Calculated properties

We ran r2SCAN+SOC on Se substituting for C (next to 4 Mo and 2 W) in WMoC2 [Imm2] (1 in 16) (remark: doubtful: it includes the strain energy of another functional's geometry) and found that its ΔE_sub is 2.95 eV.
When I substituting for S (next to 1 Mo and 2 W) in SnW2MoS8 [Pmm2] (1 in 16) is calculated with r2SCAN+D3(BJ), the unit cell dimension a is 3.271 angstrom, the b-axis length is 12.28 angstrom, the c is 5.902 angstrom, the average distance from the dopant site to its 3 nearest neighbors is 2.773 angstrom and the volume change per atom is 2.631 %.
When Y3PdCu2 [P4/mmm] is calculated with PET-OMat-S (machine-learned potential), the elastic stiffness coefficient c44 is 32.89 GPa, the Voigt-Reuss-Hill Poisson ratio ν_VRH is 0.330, the isotropic aggregate VP is 4.120 km/s, the shear sound speed (polycrystalline) is 2.075 km/s and the elastic Debye temperature θD is 250.3 K.
We ran r²SCAN on Mg2SnZnO4 [Pm] and found that its unit cell dimension a is 5.464 angstrom, its b-axis length is 3.332 angstrom, its c is 5.922 angstrom and its β (conventional cell) is 93.87 deg.
When a neutral Au monovacancy (V_Au) (7-fold site) in SrAu3Sn3 [Pmmn] (28-atom cell) is calculated with r2SCAN+SOC, the DOS within ~0.4 eV of EF is 0.332 states/eV per atom.
We ran MS-PBEl on Ca2Ru2BC [P4mm] and found that its DOS within ~0.4 eV of EF is 0.524 states/eV per atom and its enthalpy of mixing ΔH_mix from the P4/nmm end members CaRuB and CaRuC is -7.812 meV atom⁻¹.
We ran PBEsol on GeSeO [P3_1] and found that its E_f is -0.82 eV per atom.
When Cu3Nb2O8 [P-1] is calculated with PBEsol (remark: not the ground state), the E_f is -1.67 eV per atom.
We ran HISS on a (11-20)-oriented Ni2Ag2In5Bi surface [P3m1] (9.0 Å film) (remark: doubtful: it includes the strain energy of another functional's geometry) and found that its E_surf is 0.55 J m-2.
We ran PBEsol on Cu2AgInP2O8 [C2/m] and found that its effective mass of electrons is 0.56 m_0.
When BaPbTiNbO6 [I4/mmm] is calculated with rMS-RPBEl (remark: doubtful: it includes the strain energy of another functional's geometry), the E_f is -2.42 eV per atom.
When VMo4 [C2/m] is calculated with MS-PBEl, the DOS within ~0.2 eV of EF is 0.513 states/eV per atom.
We ran r2SCAN+SOC on Al incorporated on the Si sublattice (Al_Si) in Ni6SiS2 [I4mm] (1 in 4) and found that its DOS within ~0.4 eV of EF is 0.600 states/eV per atom.
We ran r²SCAN on Pb incorporated on the Ge sublattice (Pb_Ge) in FeAl6Ge2 [P31m] (1 in 12) and found that its unit cell dimension a is 6.769 angstrom, its c is 3.637 angstrom and its volume change per atom is 1.697 %.
When VMoNi14 [Imm2] is calculated with HSE06, the E_f is 0.17 eV per atom.
When a neutral Y vacancy in YMnCo4 [F-43m] (24-atom cell) is calculated with HSE06 (remark: doubtful), the total spin moment ms of the cell is 43.16 Bohr magnetons.
We ran r²SCAN on ordered Zr2.5Ti0.5Pd5 [I4mm] and found that its DOS within ~0.4 eV of EF is 0.579 states/eV per atom.
When Hg incorporated on the Ga sublattice (Hg_Ga) (next to 3 N and 1 P) in ordered Ga0.75Al1.25NP [Pm] (1 in 6) is calculated with GAM, the ΔE_sub is 2.31 eV.
When As incorporated on the Bi sublattice (As_Bi) (8-fold site) in CuHf2Bi3 [P-4m2] (1 in 12) is calculated with MS1 (remark: doubtful: it includes the strain energy of another functional's geometry), the ΔE_sub is -0.81 eV.
When Ca9In4N [P-1] is calculated with r²SCAN, the unit cell dimension a is 5.294 angstrom, the b-axis length is 9.255 angstrom and the c is 9.255 angstrom.
We ran PBEsol on a neutral Fe-on-Ni antisite defect (Fe_Ni) (next to 4 Ni, 4 Pd and 4 Pt) in FePtPd2Ni4 [Pmmm] (32-atom cell) and found that its DOS within ~0.4 eV of EF is 1.151 states/eV per atom, its degree of spin polarisation around EF is -42.27 %, its total spin moment ms of the cell is 28.12 Bohr magnetons and its max. atomic spin moment ms is 3.000 Bohr magnetons.
When Co3IrAlGa3 [Pmmm] is calculated with PBEsol, the bulk modulus B0 is 211 GPa.
We ran OFR2 on a neutral Zr vacancy (site 2 of 2) in Zr2TiMo3N6 [P312] (36-atom cell) and found that its DOS within ~0.4 eV of EF is 0.397 states/eV per atom.
When the (100) surface of Ga3NP2 [I-4m2] (3.6 Å film) is calculated with SCAN, the computed VBM–CBM gap is 1.34 eV.